{"compound": "Ge vacancy near the SiO2/Si0.5Ge0.5(001) interface (Si0.5Ge0.5 strained to Si)", "system": "4.9 Å from interface 1 on the Si0.5Ge0.5 side, at a site with 2 Ge and 2 Si nearest neighbours", "method": "HISS", "remark": "one site in one model; the defect moves or rebonds away from this site; its rebonding leaves an atom further out short of a bond; not converged with the cell's size; the same calculation in HSE06 missed its lab check", "defect transition level (-1/-2) above EV of Si0.5Ge0.5 [eV]": 0.53}